Simulation summary

CdMg3O4 (space group Pmn21, no. 31) by r2SCAN → na 1.801, refractive index for light polarized along the b axis 1.796, nc 1.833
FeTlS2 (space group C2/m, no. 12) by r2SCAN → frequency of the highest phonon mode 395 cm^-1, highest longitudinal-optic mode frequency at the Brillouin zone centre 393 cm^-1, arithmetic mean of the phonon frequencies 172 cm^-1, Debye temperature ΘD based on the mean phonon frequency ⟨ω⟩ 329 K, max. phononic bandgap width 31 cm^-1, zero-point energy correction 31.9 meV per atom